Calculated properties

The (110) surface of La3AuZn2 (space group P4/mmm) (5.3 Å film) was studied in PET-OMAD-S (machine-learned potential), where its surface energy equals 0.76 J/m2.
Within PET-OMat-S (machine-learned potential), AlAu2Zr (space group P6_3/mmc) is found to have a bulk modulus of 133 GPa.
Within r²SCAN, a neutral Al vacancy (VAl) (site 6 of 7) in Al7P3As4 (space group P1) (28-atom cell, from the pure elements) is found to have a formation energy of 4.75 eV.
A neutral Al vacancy in Pt7Al (space group Fm-3m) (32-atom cell) was studied in PBEsol+SOC, where its density of states within about 0.4 eV of the Fermi energy equals 0.980 states/eV per atom.
Within HSE12s, a neutral Sn vacancy (VSn) in SnAg2GeTe4 (space group Fmm2) (32-atom cell) is found to have a density of states within about 0.4 eV of the Fermi energy of 0.328 states/eV per atom.
Within r²SCAN, In-site Zn (ZnIn) in In2Ca5 (space group C2/c) (1 in 8) is found to have a density of states within about 0.4 eV of the Fermi energy of 0.617 states/eV per atom.
Hf-site Y (YHf) (site 3 of 3) in Zn4RuHf5 (space group P4/mmm) (4% Y) was studied in r²SCAN, where its lattice parameter along the a axis equals 3.275 Å, its cell parameter along the c axis equals 16.41 Å, its ⟨d⟩ from the doped site to its 14 NNs equals 3.079 Å and its lattice volume change on a per-atom basis equals 0.728 %.
Ir-site Nb (NbIr) in IrCoSr3O6 (space group R-3c) (1 in 4) was studied in GGA-PBEsol, where its density of states within about 0.4 eV of the Fermi energy equals 0.392 states/eV per atom, its near-E_F spin polarization equals -72.69 %, its total spin moment per cell equals 14 Bohr magnetons and its maximum spin magnetic moment on a single atom equals 2.583 Bohr magnetons.